Relaxed structures from a DFT study of a Si vacancy near the interface of SiO2 on 4H-SiC(1-100)

They can include metastable forms and reference structures, such as a clean host or a free molecule. Learned potentials proposed many of the starting structures, and made any amorphous part.

A periodic cell (C80H4O69Si111, charge +2), relaxed in r2SCAN:
264
Lattice="12.3112 0 0 0 10.0772 0 -0.1149 0.7693 25.09" pbc="T T T"
Si 7.626 5.146 0.156
Si 4.524 5.288 0.179
C 7.767 7.048 0.217
C 4.625 7.207 0.183
H 3.077 10.035 0.203
Si 10.765 5.131 0.32
Si 1.49 5.291 0.318
C 1.501 7.189 0.259
C 10.74 7.049 0.37
Si 9.187 2.592 1.131
Si 3.038 2.779 1.115
C 9.155 4.461 1.064
C 6.083 4.596 1.07
Si 6.189 7.71 1.092
Si -0.002 2.655 1.17
Si 6.062 2.767 1.195
C 12.301 4.535 1.179
C 3.046 4.672 1.196
Si 9.202 7.692 1.233
Si 12.291 7.75 1.203
Si 3.064 7.762 1.155
C 3.094 9.633 1.224
C 12.216 9.627 1.238
C 6.418 9.656 1.347
C 8.994 9.641 1.403
C 1.542 2.079 2.038
C 4.587 2.087 2.032
Si 1.516 0.186 2.073
Si 4.651 0.184 2.088
C 10.714 2.043 2.067
O 7.6 2.359 2.102
Si 10.704 0.145 2.177
C 7.69 9.732 2.165
Si 9.202 5.149 2.901
Si 6.101 5.206 2.9
C 3.06 7.125 2.932
C 6.147 7.089 2.875
Si 3.045 5.238 2.961
Si 12.293 5.186 2.956
C 9.221 7.046 2.958
C 12.293 7.082 2.953
C 7.675 9.613 3.646
Si 1.52 2.695 3.828
Si 4.563 2.701 3.824
Si 10.75 2.683 3.832
C 1.516 4.581 3.847
C 4.587 4.584 3.817
C 7.652 4.58 3.794
C 10.735 4.56 3.81
Si 7.672 7.645 3.809
Si 1.519 7.73 3.845
Si 4.594 7.728 3.813
C 1.51 9.618 3.836
C 4.591 9.616 3.828
Si 7.655 2.732 3.863
Si 10.766 7.691 3.86
C 10.756 9.581 3.891
C 6.136 2.054 4.647
Si 9.212 0.147 4.694
Si -0.013 0.162 4.75
Si 3.045 0.168 4.725
Si 6.129 0.155 4.667
C 9.184 2.05 4.666
C 3.048 2.063 4.707
C 12.282 2.059 4.703
Si 1.509 5.21 5.63
Si 4.587 5.212 5.603
Si 7.667 5.212 5.599
Si 10.743 5.202 5.607
C 1.516 7.104 5.616
C 4.6 7.105 5.582
C 7.673 7.112 5.585
C 10.752 7.089 5.617
C 6.155 9.618 6.439
Si 3.043 2.692 6.486
Si 6.136 2.688 6.463
Si 9.204 2.687 6.492
Si 12.278 2.691 6.49
C 3.054 4.58 6.499
C 6.128 4.575 6.457
C 9.205 4.575 6.474
C 12.271 4.577 6.497
Si -0.024 7.723 6.521
Si 3.058 7.726 6.502
Si 6.133 7.731 6.481
Si 9.217 7.727 6.498
C -0.025 9.611 6.506
C 3.051 9.614 6.486
C 9.197 9.615 6.465
C 4.6 2.062 7.313
C 7.668 2.063 7.345
Si 4.6 10.245 7.348
C 1.497 2.063 7.357
C 10.744 2.071 7.378
Si 1.51 10.246 7.394
Si 7.675 10.248 7.37
Si 10.748 10.25 7.39
Si 6.126 5.211 8.243
C 6.149 7.104 8.238
Si 3.055 5.21 8.296
Si 9.212 5.213 8.273
Si 12.264 5.211 8.294
C -0.035 7.103 8.293
C 3.064 7.103 8.275
C 9.212 7.108 8.262
Si 1.489 2.686 9.138
Si 4.6 2.692 9.085
Si 7.667 2.696 9.131
C 7.659 4.582 9.095
C 4.608 9.604 9.108
C 7.683 9.621 9.134
Si 10.75 2.7 9.191
C 1.491 4.575 9.152
C 4.612 4.581 9.164
C 10.729 4.591 9.208
Si 1.516 7.73 9.168
Si 4.626 7.719 9.15
Si 7.678 7.736 9.158
Si 10.732 7.735 9.193
C 1.505 9.616 9.159
C 10.752 9.625 9.163
C 3.058 2.036 9.908
C 6.114 2.059 9.957
C 9.198 2.067 10.019
Si 3.068 10.216 10.012
Si 6.134 10.253 9.998
C -0.016 2.085 10.103
Si -0.024 10.259 10.088
Si 9.217 10.262 10.051
Si 1.486 5.225 10.93
Si 7.649 5.225 10.852
C 1.521 7.115 10.937
C 4.669 7.103 10.928
C 7.683 7.123 10.935
Si 4.651 5.21 10.991
Si 10.722 5.247 11.028
C 10.713 7.14 10.993
Si 3.042 2.69 11.617
Si 6.069 2.667 11.72
C 3.038 4.578 11.745
Si 9.213 2.677 11.801
C 9.124 4.552 11.775
Si 3.114 7.688 11.782
Si -0.029 7.755 11.817
Si 6.177 7.793 11.837
C 3.081 9.559 11.789
C 6.142 9.666 11.759
C 9.223 9.684 11.835
Si -0.013 2.746 11.935
C 6.209 4.54 11.856
C -0.043 4.64 11.93
Si 9.177 7.808 11.884
C -0.02 9.617 11.878
C 1.615 2.038 12.647
C 4.519 2.079 12.591
C 7.606 2.108 12.631
C 10.737 2.078 12.717
Si 1.571 10.211 12.689
Si 4.596 10.267 12.657
Si 7.651 10.321 12.677
Si 10.763 10.283 12.798
O 8.698 4.939 13.143
O 3.289 6.918 13.233
O 12.238 7.097 13.315
Si 7.156 4.442 13.531
Si 2.994 5.327 13.46
O 6.385 7.488 13.461
O 8.972 7.554 13.512
Si 0.08 5.499 13.624
H 10.666 2.471 13.742
O 2.127 2.512 13.945
O 7.309 2.828 13.883
Si 3.771 2.765 14.132
H 4.631 9.805 14.059
O 1.564 5.238 14.195
O 1.726 9.693 14.211
O 7.61 9.715 14.188
O 4.012 4.393 14.323
Si 7.654 8.085 14.344
O 10.822 9.819 14.365
O 11.374 5.078 14.799
O 6.642 5.126 14.862
O 4.211 2.074 15.496
Si 1.76 8.998 15.67
O 2.79 7.738 15.757
O 7.645 7.821 15.938
Si 11.187 9.421 15.902
O 0.233 8.528 15.971
Si 11.332 4.703 16.375
Si 6.113 5.169 16.389
O 10.997 3.123 16.49
O 5.079 6.417 16.465
O 9.949 8.693 16.611
O 2.284 10.116 16.734
O 11.514 0.637 16.795
Si 3.989 7.532 16.843
Si 4.205 2.846 16.923
O 5.495 3.791 16.966
O 2.959 3.868 17.084
O 0.457 4.951 17.122
O 10.137 5.507 17.09
O 4.622 9.034 17.107
Si 8.498 8.374 17.243
O 7.435 5.28 17.262
Si 11.693 2.05 17.481
O 0.93 2.445 17.725
Si 3.583 10.167 17.715
Si 1.536 3.947 17.823
O 4.175 1.584 17.943
Si 8.807 5.57 18.007
O 7.776 9.672 17.959
O 3.262 7.109 18.239
O 8.66 7.173 18.358
O 11.033 2.138 18.952
O 8.914 4.409 19.158
O 3.159 9.618 19.185
O 1.809 4.368 19.363
Si 8.02 10.25 19.484
Si 3.317 8.046 19.558
O 9.587 9.818 19.635
O 7.904 1.831 19.777
O 4.788 7.827 20.192
Si 8.573 3.291 20.304
O 11.672 8.192 20.419
Si 11.28 2.197 20.547
O 2.074 7.646 20.49
O 7.007 9.378 20.471
Si 10.656 9.424 20.77
Si 1.21 4.364 20.856
O 0.209 3.107 21.029
O 11.511 0.687 21.109
O 9.909 2.847 21.118
O 0.393 5.758 21.081
Si 0.608 7.365 21.087
Si 6.092 8.151 21.069
O 6.905 6.754 21.285
O 7.781 4.23 21.425
O 2.45 4.165 21.934
O 9.647 9.062 21.987
Si 7.78 5.692 22.141
O 9.211 6.479 22.398
O 5.496 8.496 22.543
O 0.655 7.889 22.614
Si 9.347 7.957 23.078
O 2.939 9.09 23.203
Si 2.753 4.514 23.473
O 7.28 5.46 23.698
Si 1.397 8.821 23.668
Si 4.484 8.986 23.665
O 0.675 10.302 23.713
O 4.099 5.44 23.763
O 7.707 1.032 23.922
O 1.464 5.409 23.921
H 10.741 5.514 23.993
O 7.979 8.306 23.95
O 5.011 10.523 23.99
O 10.635 8.172 24.065
O 10.386 1.014 24.153
Si 11.958 1.06 24.634
O 2.903 3.265 24.563
Si 6.28 1.118 24.697
O -0.073 2.676 24.783
Si 8.981 1.35 24.873
O 6.118 2.739 24.893

A periodic cell (C80H4O69Si111), relaxed in r2SCAN:
264
Lattice="12.3112 0 0 0 10.0772 0 -0.1149 0.7693 25.09" pbc="T T T"
C 4.577 7.128 0.125
Si 7.636 5.099 0.18
Si 4.543 5.215 0.177
C 7.779 6.995 0.168
C 1.464 7.174 0.246
H 3.055 10.035 0.182
Si 1.478 5.283 0.317
Si 10.726 5.152 0.389
C 10.703 7.069 0.402
Si 6.192 7.837 0.855
C 6.105 4.464 1.044
Si 3.031 2.774 1.141
Si 3.054 7.744 1.117
Si 6.145 2.514 1.219
Si 12.293 2.648 1.168
C 9.146 4.506 1.166
C 12.296 4.54 1.184
C 3.037 4.661 1.192
Si 9.147 7.789 1.23
Si 12.264 7.759 1.208
C 3.038 9.618 1.197
C 12.201 9.632 1.238
Si 9.191 2.664 1.273
C 8.971 9.752 1.368
C 1.529 2.085 2.042
Si 1.489 0.195 2.062
Si 4.539 0.229 2.104
C 4.539 2.1 2.066
C 10.758 2.08 2.098
Si 10.692 0.201 2.151
C 7.724 1.891 2.192
C 7.943 0.352 2.347
Si 6.127 5.234 2.832
C 6.164 7.191 2.756
Si 9.184 5.217 2.928
Si 3.054 5.26 2.949
C 3.059 7.148 2.914
Si 12.29 5.21 2.96
C 9.215 7.113 2.957
C 12.291 7.109 2.962
Si 7.667 7.805 3.747
C 7.712 9.745 3.705
Si 1.521 2.719 3.827
Si 4.577 2.745 3.829
C 1.521 4.608 3.849
C 4.604 4.636 3.802
C 7.644 4.604 3.795
C 10.736 4.607 3.83
Si 10.752 7.742 3.849
Si 1.524 7.758 3.832
Si 4.623 7.768 3.756
C 1.513 9.646 3.84
C 4.602 9.65 3.839
Si 7.674 2.709 3.877
Si 10.752 2.723 3.856
C 10.743 9.632 3.888
Si -0.018 0.199 4.741
Si 3.057 0.206 4.72
Si 6.151 0.229 4.679
C -0.019 2.097 4.726
C 3.051 2.102 4.72
C 6.116 2.113 4.715
Si 9.221 0.219 4.751
C 9.224 2.107 4.761
C 7.67 7.173 5.549
Si 1.515 5.243 5.624
Si 10.744 5.245 5.609
Si 4.601 5.256 5.583
Si 7.662 5.262 5.574
C 1.521 7.138 5.615
C 4.612 7.148 5.558
C 10.753 7.134 5.62
Si -0.026 2.727 6.5
Si 3.049 2.728 6.488
Si 6.132 2.733 6.478
Si 9.22 2.736 6.52
C 3.064 4.618 6.5
C 6.131 4.623 6.469
C 9.204 4.627 6.489
C 12.277 4.615 6.508
Si -0.022 7.761 6.512
Si 3.071 7.762 6.481
Si 6.143 7.776 6.459
Si 9.209 7.768 6.485
C -0.021 9.649 6.513
C 3.054 9.651 6.495
C 6.157 9.662 6.46
C 9.215 9.654 6.513
C 4.597 2.102 7.341
C 1.504 2.1 7.375
C 7.671 2.106 7.371
C 10.76 2.112 7.417
Si 1.515 10.282 7.391
Si 4.606 10.284 7.351
Si 7.679 10.289 7.38
Si 10.758 10.289 7.408
Si 6.131 5.251 8.239
C 6.154 7.144 8.236
Si 3.063 5.244 8.288
Si 12.269 5.245 8.293
Si 9.212 5.254 8.271
C -0.03 7.138 8.297
C 3.072 7.138 8.272
C 9.213 7.145 8.267
Si 1.495 2.717 9.143
Si 4.601 2.725 9.094
Si 7.67 2.73 9.139
C 7.661 4.618 9.108
Si 4.632 7.753 9.143
C 4.609 9.637 9.122
Si 10.76 2.735 9.204
C 1.498 4.608 9.159
C 4.617 4.615 9.174
C 10.732 4.627 9.221
Si 1.523 7.762 9.162
Si 7.681 7.771 9.155
Si 10.736 7.769 9.189
C 1.509 9.649 9.169
C 7.686 9.656 9.152
C 10.762 9.658 9.186
C 3.061 2.066 9.927
C 6.116 2.09 9.974
C 9.203 2.1 10.038
Si 3.071 10.246 10.016
Si 6.137 10.284 10.005
C -0.007 2.117 10.125
Si -0.016 10.289 10.098
Si 9.222 10.294 10.059
Si 1.492 5.253 10.929
Si 7.654 5.254 10.857
C 1.527 7.143 10.941
C 4.673 7.132 10.931
C 7.687 7.153 10.941
Si 4.656 5.238 10.989
Si 10.725 5.276 11.03
C 10.718 7.169 11
Si 3.044 2.716 11.626
Si 6.074 2.693 11.728
Si 9.216 2.703 11.812
C 3.043 4.604 11.755
C 9.128 4.58 11.789
Si 3.12 7.714 11.783
Si -0.023 7.78 11.819
Si 6.181 7.818 11.838
C 3.083 9.585 11.802
C 6.145 9.692 11.773
C 9.226 9.711 11.848
Si -0.008 2.771 11.944
C 6.213 4.567 11.87
C -0.038 4.666 11.938
Si 9.182 7.834 11.882
C -0.013 9.642 11.894
C 4.522 2.105 12.604
C 7.61 2.131 12.647
C 1.619 2.064 12.663
C 10.741 2.102 12.734
Si 1.576 10.236 12.7
Si 4.599 10.291 12.665
Si 7.654 10.342 12.688
Si 10.767 10.305 12.804
O 8.703 4.959 13.162
O 3.296 6.94 13.236
O 12.242 7.119 13.322
Si 7.159 4.463 13.536
Si 3 5.349 13.463
O 6.388 7.502 13.466
O 8.98 7.573 13.514
Si 0.089 5.521 13.625
H 10.673 2.491 13.76
O 7.312 2.85 13.9
O 2.128 2.536 13.965
Si 3.772 2.785 14.14
H 4.634 9.831 14.068
O 1.572 5.266 14.205
O 1.73 9.727 14.231
O 7.614 9.725 14.202
O 4.011 4.413 14.339
Si 7.66 8.094 14.344
O 10.822 9.828 14.372
O 11.391 5.092 14.809
O 6.65 5.133 14.879
O 4.208 2.074 15.498
O 2.799 7.739 15.737
Si 1.763 8.996 15.67
O 7.654 7.801 15.935
Si 11.19 9.399 15.897
O 0.239 8.507 15.957
Si 11.341 4.675 16.372
Si 6.11 5.158 16.4
O 11.03 3.086 16.451
O 5.074 6.405 16.474
O 9.96 8.659 16.606
O 11.524 0.602 16.806
Si 3.983 7.521 16.837
O 2.277 10.086 16.768
Si 4.201 2.83 16.931
O 5.491 3.776 16.972
O 2.959 3.854 17.091
O 0.454 4.923 17.144
O 10.125 5.441 17.09
O 4.623 9.019 17.108
Si 8.511 8.333 17.247
O 7.42 5.263 17.29
Si 11.704 2.023 17.47
O 0.943 2.414 17.717
Si 3.586 10.139 17.739
Si 1.539 3.918 17.839
O 4.169 1.564 17.948
Si 8.806 5.517 18.026
O 7.776 9.616 17.966
O 3.227 7.096 18.213
O 8.687 7.128 18.356
O 11.034 2.128 18.93
O 8.909 4.338 19.154
O 3.189 9.577 19.211
O 1.824 4.318 19.377
Si 8.023 10.178 19.504
Si 3.34 7.993 19.563
O 9.598 9.77 19.62
O 7.894 1.76 19.777
O 4.838 7.737 20.109
Si 8.566 3.218 20.314
O 11.725 8.145 20.299
Si 11.285 2.138 20.531
O 2.109 7.576 20.501
O 7.023 9.286 20.479
Si 10.696 9.347 20.726
Si 1.21 4.317 20.871
O 0.203 3.061 21.011
O 11.547 10.698 21.045
O 9.908 2.76 21.105
O 0.392 5.715 21.053
Si 0.616 7.322 21.059
Si 6.112 8.035 21.06
O 6.944 6.651 21.253
O 7.779 4.147 21.421
O 9.728 8.922 21.937
O 2.431 4.113 21.951
Si 7.819 5.609 22.154
O 9.271 6.373 22.322
O 5.441 8.306 22.502
O 0.562 7.876 22.565
Si 9.415 7.834 23.055
O 2.864 8.923 23.09
Si 2.741 4.473 23.497
Si 1.342 8.767 23.646
Si 4.4 8.851 23.59
O 7.342 5.397 23.704
O 0.687 10.275 23.706
O 4.107 5.358 23.754
O 4.877 10.407 23.799
O 7.64 0.747 23.89
O 1.466 5.405 23.911
O 8.028 8.149 23.874
O 10.4 0.792 24.061
H 10.659 5.516 24.067
O 10.669 8.082 24.063
Si 11.928 1.012 24.617
O 2.854 3.235 24.587
Si 8.962 1.201 24.705
Si 6.187 10.767 24.698
O 12.177 2.635 24.782
O 8.999 2.827 24.844
O 6.002 2.313 24.993

A periodic cell (C80H4O69Si111, charge -1, net moment 3 μB), relaxed in r2SCAN:
264
Lattice="12.3112 0 0 0 10.0772 0 -0.1149 0.7693 25.09" pbc="T T T"
Si 7.625 5.154 0.195
Si 4.534 5.292 0.194
C 7.769 7.051 0.233
C 4.63 7.203 0.184
H 3.08 10.037 0.206
Si 10.763 5.125 0.323
Si 1.491 5.293 0.332
C 1.513 7.187 0.266
C 10.754 7.037 0.387
Si 9.577 2.69 0.798
Si 3.043 2.776 1.138
C 9.147 4.499 1.083
C 6.068 4.601 1.072
Si 6.198 7.753 1.109
Si 0.016 2.648 1.162
Si 6.067 2.758 1.247
C 0.001 4.536 1.177
C 3.045 4.672 1.194
Si 9.217 7.722 1.239
Si 12.29 7.748 1.209
Si 3.08 7.765 1.162
C 3.098 9.633 1.227
C 12.231 9.617 1.241
C 6.388 9.646 1.335
C 9.039 9.618 1.383
C 1.555 2.082 2.043
C 4.55 2.098 2.044
Si 1.521 0.19 2.072
Si 4.667 0.195 2.081
C 10.792 2.037 2.07
Si 10.7 0.151 2.162
O 7.377 2.35 2.205
C 7.701 9.729 2.163
Si 6.107 5.222 2.897
Si 9.181 5.156 2.899
C 3.063 7.128 2.936
C 6.146 7.097 2.886
Si 3.047 5.243 2.961
Si 12.287 5.188 2.951
C 9.217 7.048 2.965
C 12.295 7.084 2.959
C 7.673 9.588 3.694
Si 1.509 2.695 3.828
Si 4.553 2.702 3.834
Si 7.606 2.724 3.826
Si 10.73 2.685 3.811
C 1.513 4.583 3.848
C 4.583 4.59 3.82
C 7.641 4.585 3.808
C 10.729 4.563 3.807
Si 1.521 7.734 3.84
Si 4.605 7.741 3.807
Si 7.677 7.689 3.816
C 1.509 9.622 3.84
C 4.596 9.625 3.832
Si 10.75 7.699 3.85
C 10.748 9.586 3.888
Si 3.052 0.171 4.72
Si 6.146 0.169 4.667
Si 9.186 0.154 4.681
Si 12.282 0.17 4.738
C 3.03 2.066 4.72
C 6.105 2.064 4.691
C 9.161 2.059 4.651
C 12.267 2.064 4.705
Si 1.505 5.21 5.625
Si 4.587 5.213 5.598
Si 7.662 5.211 5.592
Si 10.736 5.199 5.593
C 1.517 7.103 5.615
C 4.602 7.108 5.587
C 7.672 7.096 5.596
C 10.753 7.089 5.619
Si 3.033 2.693 6.484
Si 6.118 2.688 6.462
Si 9.19 2.686 6.461
Si 12.265 2.691 6.478
C 3.051 4.581 6.504
C 6.121 4.574 6.468
C 9.202 4.573 6.477
C 12.267 4.577 6.499
Si -0.023 7.725 6.51
Si 3.058 7.731 6.492
Si 6.145 7.732 6.476
Si 9.207 7.73 6.486
C -0.028 9.613 6.505
C 3.049 9.616 6.49
C 6.15 9.618 6.451
C 9.197 9.617 6.469
C 4.583 2.063 7.333
C 7.657 2.061 7.349
Si 4.598 10.247 7.34
C 1.483 2.062 7.364
C 10.731 2.071 7.379
Si 1.507 10.24 7.383
Si 7.674 10.241 7.361
Si 10.739 10.252 7.373
Si 6.124 5.213 8.234
C 6.149 7.104 8.245
Si 3.056 5.212 8.286
Si 9.212 5.214 8.257
Si 12.263 5.213 8.28
C -0.034 7.102 8.292
C 3.068 7.104 8.278
C 9.217 7.107 8.265
Si 1.481 2.684 9.13
Si 4.591 2.692 9.084
Si 7.662 2.694 9.118
C 7.659 4.582 9.098
Si 4.63 7.72 9.142
Si 7.679 7.739 9.144
C 4.606 9.604 9.115
C 7.684 9.621 9.14
Si 10.742 2.699 9.175
C 1.49 4.574 9.155
C 4.611 4.58 9.172
C 10.729 4.59 9.211
Si 1.515 7.733 9.151
Si 10.736 7.736 9.18
C 1.503 9.616 9.162
C 10.753 9.626 9.164
C 3.048 2.035 9.915
C 6.108 2.057 9.961
C 9.191 2.068 10.021
Si 3.063 10.217 10.004
Si 6.137 10.25 9.993
Si 9.215 10.263 10.041
C -0.025 2.085 10.105
Si -0.023 10.257 10.08
Si 7.653 5.224 10.842
Si 1.486 5.223 10.918
C 1.524 7.114 10.936
C 4.67 7.101 10.932
C 7.688 7.123 10.938
Si 4.652 5.208 10.98
Si 10.721 5.245 11.015
C 10.717 7.138 10.993
Si 3.035 2.689 11.608
Si 6.068 2.666 11.709
C 3.037 4.578 11.75
Si 9.208 2.676 11.789
C 9.126 4.552 11.776
Si 3.117 7.687 11.776
Si -0.027 7.753 11.807
Si 6.179 7.793 11.83
C 3.083 9.557 11.793
C 6.143 9.664 11.765
C 9.227 9.682 11.836
Si -0.018 2.741 11.92
C 6.211 4.54 11.86
C -0.043 4.637 11.931
Si 9.183 7.805 11.875
C -0.018 9.615 11.883
C 1.61 2.037 12.645
C 4.516 2.079 12.592
C 7.604 2.107 12.63
C 10.733 2.076 12.715
Si 1.571 10.213 12.673
Si 4.598 10.263 12.651
Si 7.653 10.321 12.664
Si 10.764 10.28 12.787
O 8.703 4.935 13.152
O 3.283 6.919 13.238
O 12.244 7.096 13.316
Si 7.158 4.439 13.517
Si 2.991 5.326 13.451
O 6.392 7.489 13.466
O 8.984 7.556 13.516
Si 0.085 5.497 13.611
H 10.663 2.469 13.739
O 7.311 2.828 13.888
O 2.12 2.511 13.951
Si 3.764 2.766 14.119
H 4.635 9.817 14.061
O 1.565 5.238 14.201
O 1.726 9.708 14.212
O 7.621 9.72 14.188
O 4.004 4.394 14.332
Si 7.664 8.091 14.333
O 10.827 9.833 14.372
O 11.387 5.083 14.806
O 6.654 5.12 14.863
O 4.197 2.08 15.495
Si 1.763 9.007 15.657
O 2.794 7.747 15.754
O 7.656 7.826 15.936
Si 11.193 9.425 15.897
O 0.241 8.533 15.976
Si 11.335 4.699 16.373
Si 6.114 5.171 16.378
O 11.008 3.116 16.489
O 5.082 6.423 16.458
O 9.963 8.691 16.617
O 2.287 10.118 16.735
O 11.52 0.633 16.808
Si 3.994 7.539 16.835
Si 4.196 2.854 16.915
O 5.487 3.797 16.963
O 2.955 3.876 17.096
O 0.449 4.948 17.146
O 10.127 5.49 17.084
O 4.628 9.042 17.099
Si 8.507 8.373 17.241
O 7.422 5.283 17.274
Si 11.698 2.048 17.489
O 0.937 2.443 17.73
Si 3.587 10.17 17.712
Si 1.535 3.947 17.845
O 4.174 1.59 17.938
Si 8.802 5.561 18.011
O 7.789 9.669 17.965
O 3.268 7.117 18.229
O 8.67 7.167 18.352
O 11.039 2.147 18.956
O 8.912 4.393 19.15
O 3.169 9.619 19.18
O 1.817 4.36 19.381
Si 8.028 10.237 19.502
Si 3.327 8.045 19.56
O 9.598 9.813 19.64
O 7.907 1.824 19.784
O 4.802 7.824 20.169
Si 8.567 3.291 20.322
O 11.683 8.192 20.419
O 2.072 7.64 20.465
O 7.008 9.362 20.468
Si 11.283 2.195 20.558
Si 10.659 9.414 20.792
Si 1.22 4.365 20.885
O 0.212 3.109 21.025
O 11.52 0.683 21.096
O 9.911 2.846 21.116
O 0.396 5.759 21.071
Si 0.616 7.367 21.104
Si 6.09 8.136 21.089
O 6.891 6.732 21.275
O 7.78 4.237 21.421
O 2.454 4.167 21.95
O 9.645 9.051 21.986
Si 7.781 5.698 22.17
O 9.21 6.494 22.357
O 5.473 8.483 22.533
O 0.682 7.89 22.613
Si 9.345 7.953 23.104
O 2.953 9.088 23.197
Si 2.76 4.521 23.506
O 7.295 5.467 23.71
Si 1.418 8.816 23.694
Si 4.496 8.995 23.695
O 0.684 10.285 23.698
O 4.103 5.448 23.759
O 1.467 5.42 23.918
O 7.962 8.284 23.932
O 7.717 1.067 23.96
H 10.737 5.564 23.981
O 5.041 10.53 23.957
O 10.415 0.985 24.126
O 10.635 8.168 24.066
Si 11.973 1.04 24.643
O 2.905 3.268 24.571
Si 6.279 1.146 24.736
O 0.012 2.637 24.779
Si 9.019 1.351 24.902
O 6.077 2.761 24.905
